Simulation summary

With PBEsol, we obtain for TiBi<sub>2</sub>FeO<sub>6</sub> [R-3, rhombohedral] (+3% equibiaxial strain in (0001)) a net moment of 0.40 μB/atom.
With r²SCAN, we obtain for YFe<sub>2</sub>GeP [I4mm, tetragonal] a lattice constant a of 3.901 Å, a lattice constant c of 9.649 Å, a density of 6.881 g/cm³, a mean distance to the nearest neighbour of 2.375 Å, a shortest distance from Y to its first shell of neighbours of 3.017 Å and a longest distance from Y to its first shell of neighbours of 3.901 Å.
Calculations on rhombohedral double perovskite Ba<sub>2</sub>BiSbO<sub>6</sub> (+1% equibiaxial strain in (0001)) with GW (G0W0@HSE06) yield a theoretical band gap of 3.36 eV.
With vdW-DF-C09, we obtain for Na<sub>2</sub>CdSiSe<sub>4</sub> [I-42m, tetragonal] (remark: doubtful: it includes the strain energy of another functional's geometry) an energy of formation of -0.72 eV/atom.
With r²SCAN+D3(BJ)-ATM, we obtain for Pd5Cu3 [C2/m] a volume of 13.8 Å³/atom.
Calculations on Hg2Sn2AsSb3 [P1] with r²SCAN yield a density of states within about 0.4 eV of the Fermi level of 0.092 states/eV per atom.
Calculations on Li5SbO4 [C2/m] with LDA yield a theoretical band gap of 0.00 eV.
With HSEsol, we obtain for MoCr<sub>4</sub>In [F-43m, cubic] a theoretical band gap of 0.00 eV.
With r²SCAN, we obtain for MgCd<sub>2</sub>Cl<sub>6</sub> [C2/m, monoclinic] a mean electron mass of 0.43 m_e.
Calculations on Au2HgSiS3Te [Cm] with PBEsol yield a mean distance from the Hg site to its 6 nearest neighbours of 2.892 Å.
Calculations on C8H6Te2 [P21/c] with rVV10 (remark: without LO-TO splitting) yield a top optical phonon of 3138 cm-1.
With PBEsol+SOC, we obtain for Mg<sub>4</sub>NiO<sub>5</sub> [C2/m, monoclinic] (↑↑↓) a net moment of 0.07 μB/atom.
Calculations on Au<sub>2</sub>CuSn [R3m, rhombohedral] with HSE06 (remark: without LO-TO splitting) yield a top optical phonon of 170 cm-1.
With LDA, we obtain for BeCaO2 [I-42d] (+1.5% biaxial strain in the (001) plane) a volume of 9.8 Å³/atom.
Calculations on Ti5Cu3Al2 [P3m1] with PBEsol yield an energy of formation of -0.05 eV/atom.
Calculations on Ru3CoAgAl4 [Fmm2] (+3.6% biaxial strain in the (001) plane) with r²SCAN (remark: doubtful: the average over energy may be far from the value at the Fermi level itself, and can even change the other way) yield a density of states within about 0.2 eV of the Fermi level of 0.356 states/eV per atom.